DFT results

| crystal | system | method | remark | stable charge state at the VBM of 4H-SiC [e] | equilibrium defect charge with EF aligned to the bottom of the conduction band of 4H-SiC [e] |
|---|---|---|---|---|---|
| interstitial C close to the interfaces between SiO2 and both polar basal faces of 4H-SiC (model 3) | Si-face 4H-SiC(0001)/SiO2 interface 1, 1.9 Å on the 4H-SiC side, 1 C + 2 Si coordination for charge +2, 4 Si coordination for charge -2 | DFT-HSE06 | one site in one model; shallow levels aren't counted; the defect moves or rebonds away from this site; its depth differs with its charge | 2 | -2 |